W_Ga with added F near the a-Al2O3/a-InGaZnO4 interface (d_int = 2.4 Å (in a-InGaZnO4, from interface #1)) was studied in r2SCAN meta-GGA (remark: one site in one model; includes a wider rearrangement of the stack; not checked against measurements), where its binding energy relative to interstitial F 6.3 Å into amorphous InGaZnO4, bound positive, Fermi level at the amorphous InGaZnO4 valence band edge equals 0.87 eV, its binding energy (positive if bound) relative to interstitial F 6.3 Å into the amorphous InGaZnO4, Fermi level at mid-gap of amorphous InGaZnO4 equals 1.65 eV and its fluorine binding energy with respect to interstitial F 6.3 Å into amorphous InGaZnO4 (positive = bound), Fermi level at the conduction-band minimum of amorphous InGaZnO4 equals 1.65 eV.